When CuZr4Te8 in F-43m is calculated with r2SCAN+rVV10, the g(E_F) is 0.35 per eV per atom. We ran r2SCAN+rVV10 on Ba2Au3Bi5 in Ibam and found that its g(E_F) is 0.47 per eV per atom. We ran r2SCAN meta-GGA on Na3U2NpN6 in C2/m and found that its g(E_F) is 0.39 per eV per atom. We ran r2SCAN meta-GGA on La2PdPtZn4 in Amm2 and found that its g(E_F) is 0.46 per eV per atom.